Computed values

Crystal	Case	Functional	Remark	Result
layer of atomic titanium adsorbed on silicon-terminated TiSi(210) (cell axes ordered b < c < a)	cell cross-section 0.97 nm^2	rev-vdW-DF2	not checked against measurements; lies above a mixture of thinner and denser layers in rev-vdW-DF2; the program warned about an electronic state	average formation energy per adsorbed species at 6.2 per square nanometre, referred to solid titanium 0.62 eV; average formation energy per adsorbed species at 8.2 per square nanometre, referred to solid titanium 0.47 eV; average formation energy per adsorbed species at 10.3 per square nanometre, referred to solid titanium 0.39 eV; average formation energy per adsorbed species at 12.3 per square nanometre, referred to solid titanium 0.28 eV
CH$_3$O/Pt(111)	cell cross-section 1.29 nm^2	optB88-vdW//rev-vdW-DF2	-	coverage-dependent average formation energy per adsorbate, θ = 9.3 nm⁻², relative to CH$_4$, H$_2$O and H$_2$ in the gas phase 1.68 eV; coverage-dependent average formation energy per adsorbate, θ = 10.1 nm⁻², relative to CH$_4$, H$_2$O and H$_2$ in the gas phase 1.82 eV; coverage-dependent average formation energy per adsorbate, θ = 10.9 nm⁻², relative to CH$_4$, H$_2$O and H$_2$ in the gas phase 1.98 eV
SiCl overlayer on tetragonal WSi$_2$(112) with Si termination	cell cross-section 1.24 nm^2	rev-vdW-DF2	not checked against measurements; the surface itself rearranges; may be far too high, as forms that rebuild the surface were set aside	coverage-dependent average formation energy per adsorbate, θ = 4.8 nm⁻², relative to SiH$_4$, HCl and H$_2$ in the gas phase -1.32 eV
CN-covered Co/Si-terminated CoSi(100)	cell cross-section 1.17 nm^2	rev-vdW-DF2	not checked against measurements; the surface itself rearranges	coverage-dependent average formation energy per adsorbate, θ = 8.5 nm⁻², relative to CH$_4$, NH$_3$ and H$_2$ in the gas phase 2.60 eV
H/δ-Ni$_2$Si(100), Ni-terminated, axes b < a < c	cell cross-section 1.05 nm^2	RPBE//rev-vdW-DF2	not checked against measurements	average formation energy per adsorbate at a coverage of 1.0 nm⁻², relative to gas-phase H$_2$ -0.18 eV; average formation energy per adsorbate at a coverage of 3.8 nm⁻², relative to gas-phase H$_2$ -0.21 eV; average formation energy per adsorbate at a coverage of 7.6 nm⁻², relative to gas-phase H$_2$ -0.13 eV; average formation energy per adsorbate at a coverage of 11.5 nm⁻², relative to gas-phase H$_2$ -0.10 eV; average formation energy per adsorbate at a coverage of 13.4 nm⁻², relative to gas-phase H$_2$ -0.05 eV
layer of NH$_2$ adsorbed on the nickel/silicon-terminated (010) face of NiSi (indexed with b < a < c)	cell cross-section 1.16 nm^2	r2SCAN+rVV10//rev-vdW-DF2	not checked against measurements; the surface itself rearranges; at best metastable in rev-vdW-DF2; the program warned about an electronic state; may be far too high, as forms that rebuild the surface were set aside	mean formation energy per adsorbate at 13.9 per nm², against NH$_3$(g) and H$_2$(g) -0.21 eV
Mo$_3$Si(110)-Si surface carrying an atomic I adlayer	cell cross-section 1.35 nm^2	RPBE//rev-vdW-DF2	not checked against measurements	average formation energy per adsorbate at a coverage of 0.7 nm⁻², relative to gas-phase I2 -1.02 eV; average formation energy per adsorbate at a coverage of 1.5 nm⁻², relative to gas-phase I2 -1.03 eV; average formation energy per adsorbate at a coverage of 4.4 nm⁻², relative to gas-phase I2 -0.99 eV; average formation energy per adsorbate at a coverage of 5.2 nm⁻², relative to gas-phase I2 -0.98 eV; average formation energy per adsorbate at a coverage of 5.9 nm⁻², relative to gas-phase I2 -0.98 eV; average formation energy per adsorbate at a coverage of 6.7 nm⁻², relative to gas-phase I2 -0.81 eV
an adlayer of atomic H on Ru/Si-terminated CsCl-type RuSi(110)	0.97 nm² cell	r2SCAN+rVV10//rev-vdW-DF2	not checked against measurements; the surface itself rearranges	average formation energy per adsorbate at a coverage of 20.6 nm⁻², relative to gas-phase H$_2$ -0.09 eV; average formation energy per adsorbate at a coverage of 23.7 nm⁻², relative to gas-phase H$_2$ -0.03 eV
an adlayer of NiCp on Si-terminated NiSi2(111)	1.15 nm² cell	optB88-vdW//rev-vdW-DF2	not checked against measurements; lies above a mixture of thinner and denser layers in rev-vdW-DF2	E$_f$ per adsorbate at 4.3 nm⁻² (average, referenced to Ni(s), CH$_4$(g) and H$_2$(g)) 5.51 eV
an adlayer of RhCp on Rh(211)	1.07 nm² cell	optB88-vdW//rev-vdW-DF2	not checked against measurements	E$_f$ per adsorbate at 0.9 nm⁻² (average, referenced to Rh(s), CH$_4$(g) and H$_2$(g)) 4.09 eV; E$_f$ per adsorbate at 1.9 nm⁻² (average, referenced to Rh(s), CH$_4$(g) and H$_2$(g)) 4.10 eV; E$_f$ per adsorbate at 2.8 nm⁻² (average, referenced to Rh(s), CH$_4$(g) and H$_2$(g)) 4.25 eV; E$_f$ per adsorbate at 3.7 nm⁻² (average, referenced to Rh(s), CH$_4$(g) and H$_2$(g)) 4.50 eV
adsorption layer of CH$_3$C on the (021) facet of TiSi$_2$ (C49 phase, silicon termination, cell edges a < c < b)	cell cross-section 1.36 nm^2	RPBE//rev-vdW-DF2	not checked against measurements	mean formation energy per adsorbate at 0.7 per nm², against CH$_4$(g) and H$_2$(g) 2.07 eV; mean formation energy per adsorbate at 3.7 per nm², against CH$_4$(g) and H$_2$(g) 2.12 eV; mean formation energy per adsorbate at 5.2 per nm², against CH$_4$(g) and H$_2$(g) 2.38 eV; mean formation energy per adsorbate at 7.4 per nm², against CH$_4$(g) and H$_2$(g) 2.69 eV; mean formation energy per adsorbate at 8.1 per nm², against CH$_4$(g) and H$_2$(g) 2.92 eV
adlayer of MoCp on Mo(321)	cell cross-section 1.11 nm^2	RPBE//rev-vdW-DF2	not checked against measurements	E$_f$ per adsorbate at 0.9 nm⁻² (average, referenced to Mo(s), CH$_4$(g) and H$_2$(g)) 5.19 eV; E$_f$ per adsorbate at 1.8 nm⁻² (average, referenced to Mo(s), CH$_4$(g) and H$_2$(g)) 5.23 eV; E$_f$ per adsorbate at 2.7 nm⁻² (average, referenced to Mo(s), CH$_4$(g) and H$_2$(g)) 5.34 eV; E$_f$ per adsorbate at 3.6 nm⁻² (average, referenced to Mo(s), CH$_4$(g) and H$_2$(g)) 5.89 eV; E$_f$ per adsorbate at 4.5 nm⁻² (average, referenced to Mo(s), CH$_4$(g) and H$_2$(g)) 6.53 eV; E$_f$ per adsorbate at 6.3 nm⁻² (average, referenced to Mo(s), CH$_4$(g) and H$_2$(g)) 7.62 eV
an adlayer of atomic N on Ru(10-15)	1.35 nm² cell	optB88-vdW//rev-vdW-DF2	the surface itself rearranges	average formation energy per adsorbate at a coverage of 14.8 nm⁻², relative to gas-phase N$_2$ -0.10 eV; average formation energy per adsorbate at a coverage of 18.5 nm⁻², relative to gas-phase N$_2$ 0.18 eV; average formation energy per adsorbate at a coverage of 19.2 nm⁻², relative to gas-phase N$_2$ 0.26 eV
an adlayer of N(CH3)2 on Si-terminated NbSi2(10-12)	1.53 nm² cell	r2SCAN+rVV10//rev-vdW-DF2	not checked against measurements; the surface itself rearranges; a forced packing, past saturation; may be far too high, as forms that rebuild the surface were set aside	coverage-dependent average formation energy per adsorbate, θ = 7.8 nm⁻², relative to CH$_4$, NH$_3$ and H$_2$ in the gas phase 2.91 eV
adlayer of TaCp on Si-terminated TaSi2(10-12)	cell cross-section 2.04 nm^2	r2SCAN+rVV10//rev-vdW-DF2	not checked against measurements; a forced packing, past saturation	E$_f$ per adsorbate at 3.9 nm⁻² (average, referenced to Ta(s), CH$_4$(g) and H$_2$(g)) 5.05 eV
an adlayer of EtCp on Si-terminated CoSi2(111)	1.12 nm² cell	RPBE//rev-vdW-DF2	not checked against measurements; a forced packing, past saturation	mean formation energy per adsorbate at 5.4 per nm², against CH$_4$(g) and H$_2$(g) 9.94 eV
CHC-covered Al/Sc-terminated Al$_3$Sc(111)	cell cross-section 1.16 nm^2	optB88-vdW//rev-vdW-DF2	not checked against measurements	mean formation energy per adsorbate at 0.9 per nm², against CH$_4$(g) and H$_2$(g) 2.86 eV
an adlayer of OH on Si-terminated IrSi(011) (axes b < a < c)	1.57 nm² cell	RPBE//rev-vdW-DF2	not checked against measurements; the surface itself rearranges; at best metastable in rev-vdW-DF2; may be far too high, as forms that rebuild the surface were set aside; the thin slab's top layer has slid	mean formation energy per adsorbate at 15.9 per nm², against H$_2$O(g) and H$_2$(g) 0.03 eV
CH$_3$C overlayer on tetragonal MoSi$_2$(112) with Si termination	cell cross-section 1.24 nm^2	RPBE//rev-vdW-DF2	not checked against measurements; the surface itself rearranges	mean formation energy per adsorbate at 4.8 per nm², against CH$_4$(g) and H$_2$(g) 2.24 eV; mean formation energy per adsorbate at 5.6 per nm², against CH$_4$(g) and H$_2$(g) 2.36 eV; mean formation energy per adsorbate at 6.5 per nm², against CH$_4$(g) and H$_2$(g) 2.46 eV; mean formation energy per adsorbate at 7.3 per nm², against CH$_4$(g) and H$_2$(g) 2.58 eV; mean formation energy per adsorbate at 8.9 per nm², against CH$_4$(g) and H$_2$(g) 2.92 eV
an adlayer of CH3CH(CH2)CH3 on Al-terminated Al3Ti(110)	1.4 nm² cell	optB88-vdW//rev-vdW-DF2	not checked against measurements; at best metastable in rev-vdW-DF2; may be far too high, as forms that rebuild the surface were set aside	mean formation energy per adsorbate at 6.4 per nm², against CH$_4$(g) and H$_2$(g) 3.09 eV
an adlayer of SiH on W(110)	1.14 nm² cell	rev-vdW-DF2	-	mean formation energy per adsorbate at 14.1 per nm², against SiH$_4$(g) and H$_2$(g) -1.09 eV
CHC adlayer on the Al-terminated Al$_3$Ta (110) facet	cell cross-section 1.4 nm^2	RPBE//rev-vdW-DF2	not checked against measurements; the surface itself rearranges; a forced packing, past saturation	mean formation energy per adsorbate at 12.9 per nm², against CH$_4$(g) and H$_2$(g) 4.82 eV
an adlayer of atomic F on N/Ti-terminated TiN(100)	1.07 nm² cell	r2SCAN+rVV10//rev-vdW-DF2	not checked against measurements; the surface itself rearranges; may be far too high, as forms that rebuild the surface were set aside	average formation energy per adsorbate at a coverage of 17.7 nm⁻², relative to gas-phase F$_2$ -3.59 eV
OH-covered Al/Co-terminated CoAl(110)	cell cross-section 0.91 nm^2	optB88-vdW//rev-vdW-DF2	not checked against measurements; the surface itself rearranges	mean formation energy per adsorbate at 17.6 per nm², against H$_2$O(g) and H$_2$(g) -0.83 eV
CH/Co(0001)	cell cross-section 0.85 nm^2	rev-vdW-DF2	not checked against measurements	mean formation energy per adsorbate at 18.8 per nm², against CH$_4$(g) and H$_2$(g) 1.38 eV
CH$_3$C-covered Al/Ir-terminated IrAl(110)	cell cross-section 1.02 nm^2	RPBE//rev-vdW-DF2	not checked against measurements	mean formation energy per adsorbate at 9.8 per nm², against CH$_4$(g) and H$_2$(g) 3.43 eV
an adlayer of CH3C on Al-terminated γ-TiAl(110)	1.37 nm² cell	r2SCAN+rVV10//rev-vdW-DF2	not checked against measurements; the surface itself rearranges; the slab's lower magnetic state isn't used	mean formation energy per adsorbate at 8.8 per nm², against CH$_4$(g) and H$_2$(g) 2.25 eV; mean formation energy per adsorbate at 9.5 per nm², against CH$_4$(g) and H$_2$(g) 2.34 eV
adlayer of NiCp on Al/Ni-terminated NiAl(110)	cell cross-section 0.94 nm^2	r2SCAN+rVV10//rev-vdW-DF2	not checked against measurements	E$_f$ per adsorbate at 1.1 nm⁻² (average, referenced to Ni(s), CH$_4$(g) and H$_2$(g)) 5.62 eV; E$_f$ per adsorbate at 2.1 nm⁻² (average, referenced to Ni(s), CH$_4$(g) and H$_2$(g)) 5.69 eV; E$_f$ per adsorbate at 3.2 nm⁻² (average, referenced to Ni(s), CH$_4$(g) and H$_2$(g)) 5.90 eV; E$_f$ per adsorbate at 4.3 nm⁻² (average, referenced to Ni(s), CH$_4$(g) and H$_2$(g)) 6.12 eV
SiH$_3$* on Si-terminated PtSi(011) (axis setting b < a < c)	cell cross-section 1.58 nm^2	optB88-vdW//rev-vdW-DF2	not checked against measurements	mean formation energy per adsorbate at 0.6 per nm², against SiH$_4$(g) and H$_2$(g) -0.91 eV; mean formation energy per adsorbate at 2.5 per nm², against SiH$_4$(g) and H$_2$(g) -0.94 eV; mean formation energy per adsorbate at 3.8 per nm², against SiH$_4$(g) and H$_2$(g) -0.92 eV; mean formation energy per adsorbate at 5.1 per nm², against SiH$_4$(g) and H$_2$(g) -0.91 eV; mean formation energy per adsorbate at 5.7 per nm², against SiH$_4$(g) and H$_2$(g) -0.81 eV; mean formation energy per adsorbate at 6.3 per nm², against SiH$_4$(g) and H$_2$(g) -0.72 eV
Si-terminated MnP-type RhSi(011) with an adlayer of CH (axes b < a < c)	cell cross-section 1.58 nm^2	r2SCAN+rVV10//rev-vdW-DF2	not checked against measurements; the surface itself rearranges	mean formation energy per adsorbate at 2.5 per nm², against CH$_4$(g) and H$_2$(g) 2.00 eV; mean formation energy per adsorbate at 5.1 per nm², against CH$_4$(g) and H$_2$(g) 1.98 eV; mean formation energy per adsorbate at 7.6 per nm², against CH$_4$(g) and H$_2$(g) 2.00 eV; mean formation energy per adsorbate at 10.1 per nm², against CH$_4$(g) and H$_2$(g) 2.08 eV; mean formation energy per adsorbate at 10.7 per nm², against CH$_4$(g) and H$_2$(g) 2.11 eV; mean formation energy per adsorbate at 11.4 per nm², against CH$_4$(g) and H$_2$(g) 2.16 eV
Cl/RuAl(110) adlayer system with atomic Cl on the mixed Al/Ru termination	cell cross-section 1.01 nm^2	rev-vdW-DF2	not checked against measurements; a forced packing, past saturation	average formation energy per adsorbate at a coverage of 15.8 nm⁻², relative to gas-phase Cl$_2$ -0.90 eV
BH/Ni(111)	cell cross-section 0.85 nm^2	RPBE//rev-vdW-DF2	not checked against measurements; the surface itself rearranges; at best metastable in rev-vdW-DF2	mean formation energy per adsorbate at 23.6 per nm², against BH$_3$(g) and H$_2$(g) -0.75 eV